Calculated properties

| formula | symmetry | case | method | remark | result |
|---|---|---|---|---|---|
| a-Ga-Zn-O (cation ratio Ga:Zn = 1:5) | - | Zn atom (bonded to 5 O; 3.53 Å from the defect) at an O vacancy (charge 0; the missing O was bonded to 4 Zn; nearest metals Zn at 1.5 Å, Zn at 1.8 Å, Zn at 1.9 Å, Zn at 2.5 Å and Zn at 3.3 Å) | HSE06 on r2SCAN geometries | such values missed their lab check; a learned potential made the glass; the sign means little, as η is near 1 | QCC C_Q for Zn-67 -7.5 MHz |
| zirconium disilicide (ZrSi2) | Cmcm, #63 | Cd impurity, rich limits from the elemental reference phases or the onset of spontaneous vacancy formation, neglecting secondary compound phases | RPBE on r2SCAN geometries | not checked against measurements | Zr-rich equilibrium activation enthalpy of interstitial diffusion, with its most stable site as the zero of energy 4.82 eV; Si-rich equilibrium activation enthalpy of interstitial diffusion, with its most stable site as the zero of energy 3.99 eV |
| amorphous In-Ga-Zn oxide (In:Ga:Zn = 2:1:3) | - | O atom (bonded to 1 Ga and 3 Zn; 2.23 Å from the defect) at an O vacancy (charge +2; the missing O was bonded to 1 In and 3 Zn; nearest metals Zn at 1.9 Å, Zn at 2.1 Å, In at 2.5 Å, Zn at 2.6 Å and Zn at 3.1 Å) | r2SCAN meta-GGA | such values missed their lab check; a learned potential made the glass | C_Q (e²qQ/h) of ¹⁷O -2.45 MHz; η (EFG) 0.80 |
| wurtzite aluminum nitride | P6_3mc, #186 | substitutional Ca impurity at the Al site complexed with a substitutional C impurity at the N site (Ca_Al–C_N), charge +1, spin 1/2, about Cs symmetry, nucleus: C with 3 Al at 1.97 to 1.98 Å and 1 Ca at 2.31 Å, part of the defect, 3.75 Å from the atom with the most spin | PBEsol on HSE06 geometries | this charge is never the stable one | carbon-13 contact hyperfine coupling -1.79 MHz; b(¹³C) (where A∥ = a + 2b) -5.26 MHz; net spin within the atom's Voronoi cell -0.001 electrons |
| (EtCp)Rh(CO)2/purge/N2H4/purge sequence for thermal ALD of Rh on Rh(111) | - | doses: 10 Pa for 2 s then 100 Pa for 10 s, with 5 s purges | a mean-field microkinetic model on RPBE//rev-vdW-DF2 (worse than guessing on published processes) | this model missed its lab check; the model has no sink for the precursor's carbon, so any that stays limits growth; unlimited, CVD-like growth from an endless supply of gas, with solid C favoured; not yet steady | net areal density of Rh atoms added per cycle at 100 °C 2.8 atoms/nm² |
| the gas-phase dissociative electron attachment e⁻ + Te(NH2)(NHtBu) → Te(NH2) + NHtBu⁻ | - | - | PBE0-D3(BJ)//ωB97X-D3(BJ) | not checked against measurements | reaction threshold energy from thermochemistry at 0 K 1.47 eV |
| the product complex of the gas-phase abstraction Co(tmeda)Cl2 + NH2 → Co(CH3N(CH3)CH2CHN(CH3)CH3)Cl2 + NH3 | - | triplet; tmeda: tetramethylethylenediamine | r2SCAN-D4//ωB97X-D3(BJ) | not checked against measurements; spin-contaminated | enthalpy minus the summed enthalpies of the isolated reactants, all at 298 K -136.1 kJ mol⁻¹ |
| a-SiO2 with 4.1 F atoms/nm² | - | etch step (*O)3SiF + H2O(g) → (*O)2SiF(OH) + *OH (H2O breaking the Si-O back bond), Si site with initial bond lengths Si-F 1.56 Å and Si-O 1.61, 1.62, 1.64 Å, breaking the 1.62 Å bond, 1.45 nm² cell | r2SCAN+rVV10 | one patch of a glass that a learned potential made; one site of one small amorphous model; the surface is metastable, as it has a lower form | Si-O distance at the transition state (a bond that the reaction forms) 1.79 Å; O-H distance at the transition state (a bond that the reaction forms) 1.43 Å; scissile O–H bond length in the transition structure 1.06 Å; scissile Si–O bond length in the transition structure 2.09 Å; lower limit of the transition-state imaginary vibrational frequency 413 cm-1 |
| gaseous NbCl5(py)⁺ | - | doublet, cation of: pentachloro(pyridine)niobium | ωB97X-D3(BJ) | - | Nb Hirshfeld charge 0.75 e; least positive Hirshfeld partial charge among the chlorine atoms -0.04 e; maximum Hirshfeld partial charge among the Cl atoms 0.02 e; Hirshfeld charge on the pyridine ligand 0.33 e; Hirshfeld ρ_s(Nb) 0.00; lowest Hirshfeld spin population among the chlorine atoms 0.00 |
| bare wurtzite ZnO(10-10) | - | O atom (in ClMoO2; bonded to Mo) of reacted MoO2Cl2 (split into ClMoO2 (on O and Zn) and Cl (on Zn)), coverage 0.75 per nm² | r2SCAN+rVV10 | other products may be lower | r(O-Mo) 1.67 Å; vertical offset Δz from the highest non-H atom of the pre-adsorption surface 2.7 Å |
| amorphous In-Ga-Zn-O (In:Ga:Zn = 1:3:6) | - | Ga atom (neighbours O at 1.82, 1.84, 1.85 and 1.88 Å; nearest metal Zn at 2.84 Å; 3.35 Å from the defect) at an O vacancy (charge +2; the missing O was bonded to 1 Ga and 3 Zn; nearest metals Zn at 2.2 Å, Ga at 2.3 Å, Zn at 2.5 Å, Zn at 2.6 Å and Ga at 3.1 Å) | LAK on r2SCAN geometries | such values missed their lab check; a learned potential made the glass; includes a lasting rearrangement of the glass | ⁷¹Ga NMR quadrupolar coupling parameter C_Q 17.9 MHz; η (EFG) 0.74 |
| diamond cubic silicon | - | C interstitial complexed with Sb on a lattice site (C_i–Sb_Si), net spin moment: 0 μB for charge +1, 1 μB for charge 0 | r2SCAN meta-GGA | such values missed their lab check | full width at half maximum of the emission band at 0 K for electron capture at charge +1 0.05 eV; emission linewidth at 0 K for hole capture by the 0 charge state 0.12 eV |
| reaction Ir(cod)(Cp)* → Ir(cyclo[CCHCHCHCH])(cod)* + H* on Ir(211) precovered with 7.7 O per nm² | - | 1.82 nm² cell, cod: 1,5-cyclooctadiene | r2SCAN+rVV10//rev-vdW-DF2 | the same calculation in rev-vdW-DF2 missed its lab check on clean surfaces' barriers; the barrier may be too low, as DFT didn't follow the whole path; any barrier to entering the layer is left out | apparent activation energy relative to the gas-phase reactant -1.85 eV |
| amorphous In-Ga-Zn-O (In:Ga:Zn = 4:1:1) | - | O atom (of a hydroxyl; neighbours Zn at 2.12 Å (which has 5 O), In at 2.18 Å (5 O), In at 2.34 Å (6 O); H at 0.987 Å; 0.99 Å from the defect) at interstitial H (charge +1; as a hydroxyl; nearest metals In at 2.5 Å, Zn at 2.5 Å, In at 2.6 Å, In at 2.8 Å and In at 3.0 Å) | LAK ΔSCF on r2SCAN geometries | a learned potential made the glass; without the cell's charged background, about 0.2 eV higher per unit of positive charge | E_B(O 1s) − ⟨E_B(O 1s, defect-free film)⟩ 2.06 eV |
| substitutional H on a top-layer Si site of the Mo/Si-terminated tetragonal MoSi2(110) surface | - | H relaxed to one side of the vacancy, including the energy of vacancy formation | rev-vdW-DF2 | - | height of H relative to the top atomic plane of the clean surface 1.19 Å; H displacement from the ideal lattice site 2.32 Å; r(H–nearest Si) 1.76 Å; r(H–nearest Mo) 1.88 Å; net Bader charge of H -0.50 e; largest shift in a host atom's position 0.11 Å |
| clean rutile SnO2(110) | - | ordered monolayer of the phosphonic acid C8H19O3P (R-PO(OH)2 → RPO3H* + H*, R = octyl, H* on a surface anion), coverage 4.66 molecules nm⁻², 2 per surface cell | rev-vdW-DF2 | not checked against measurements; sensitive to the slab's thickness; not every molecule is bonded to the surface; a proton has passed between the heads, so the equation gives their average form | ΔE_rxn per molecule (vs uncoated surface + gas, negative if favourable) -3.13 eV; reaction energy per unit area relative to the uncoated surface and gas-phase molecules (negative = favorable) -14.6 eV/nm² |
| tetragonal lead titanate | P4mm, #99 | Ar interstitial (Ar_i) | r2SCAN with HSE06 band edges | the carriers may be the host's own; a lower state may be missing; a charge may not be stable; the guest may have taken a host atom's site; a further charge may be stable | most positive thermodynamically stable charge state 4 e; lower limit of the stable charge states 0.00 e |
| m-hafnium oxide | - | substitutional W impurity at the Hf site complexed with a substitutional Sc impurity at the Hf site (W_Hf–Sc_Hf), charge -1, spin 1, about C1 symmetry, nucleus: O with 2 Hf at 2.04 to 2.10 Å and 1 W at 2.06 Å, 2.06 Å from the atom with the most spin | HSE06 hybrid DFT | - | ¹⁷O A-tensor eigenvalue of smallest magnitude 2.95 MHz; intermediate-magnitude principal value of the ¹⁷O hyperfine tensor -3.67 MHz; ¹⁷O principal hyperfine coupling constant (largest in magnitude) 7.63 MHz; core-polarisation term of the isotropic ¹⁷O HFCC 2.39 MHz |
| reaction Rh(CO)* → Rh* + CO* on Si-terminated MnP-type RhSi(011) (axes b < a < c) precovered with 15.2 Si per nm² | - | simulation cell of 1.58 nm² in the surface plane | rev-vdW-DF2 | this method missed its lab check on clean surfaces' barriers; the surface itself rearranges; the top lies below the separated reactants or products | activation energy from the adsorbed reactant 0.97 eV; E_a of the reverse step, with the products adsorbed apart as the reference -0.07 eV |
| the reaction Al(EtCp)(CH3)2* → Al(EtCp)(CH3)* + CH3* on Al/Ru-terminated RuAl(110) | - | - | harmonic transition-state theory on rev-vdW-DF2 | this method missed its lab check on barriers | base-10 logarithm of the reactive sticking coefficient at 300 °C 0.0 |
| Si0.5Ge0.5(100), with OH on each dimer's Si and H on its Ge, on alternate sides of the row | - | band of the Si-O stretch of O bonded to Mo and Si (mixed with the Mo-O stretch of O bonded to Mo and Si; bend of GeH bonded to three Si; one mode per cell) at the reacting site after the step O-H* + MoO2Cl2 → O-MoO2Cl* + HCl, lateral cell size 1.2 nm² | rev-vdW-DF2 | not checked against measurements; one random arrangement of the alloy; the product may have lower forms | IR intensity per cell with the field normal to the surface 0.1 km/mol |
| interstitial H in amorphous In2O3 (in cells of 150 atoms) | - | 150-atom sample no. 4 | HSE06 + transition-state theory with r2SCAN prefactors | a learned potential made the glass; the activation energy is too high, to judge by measurements on In-Ga-Zn oxides | log₁₀ D_q (cm² s⁻¹), q = +1, at 100 °C -17.8; log₁₀ D_q (cm² s⁻¹), q = +1, at 200 °C -14.2; log₁₀ D_q (cm² s⁻¹), q = +1, at 300 °C -12.0; log₁₀ D_q (cm² s⁻¹), q = +1, at 400 °C -10.4 |
| zinc-blende indium arsenide | F-43m, #216 | substitutional La impurity at the In site (La_In), neutral, defect concentration 1 × 10²⁰ cm⁻³ | HSE06 (partly with r2SCAN force constants) + T-matrix and Boltzmann transport | the same calculation in r2SCAN missed its lab check; from a small supercell, whose images affect the defect strongly | mode-averaged phonon-defect scattering rate at ν = 0.5 THz 0.67 ns⁻¹; mode-averaged phonon-defect scattering rate at ν = 1 THz 150 ns⁻¹; mode-averaged phonon-defect scattering rate at ν = 1.5 THz 82 ns⁻¹; mode-averaged phonon-defect scattering rate at ν = 2 THz 40 ns⁻¹ |
| amorphous In-Zn oxide (In:Zn = 1:3) | - | O atom (bonded to 4 Zn; 2.91 Å from the defect) at an O vacancy holding one H (charge -1; as H on metal; the missing O was bonded to 2 In and 1 Zn; nearest metals Zn at 1.9 Å, In at 2.1 Å, In at 2.2 Å, Zn at 2.6 Å and Zn at 2.9 Å) | r2SCAN meta-GGA | not checked against measurements; a learned potential made the glass; it may ionize in a larger cell; metals trap two of the electrons, and in HSE06 such forms are almost never as stable as charge +1; without the cell's charged background, about 0.2 eV higher per unit of positive charge; with the core hole its sign may differ | initial-state chemical shift of the O 1s binding energy from its mean in the defect-free film 0.43 eV; O 1s BE shift (initial state only, same atom, defective minus pristine) 0.01 eV |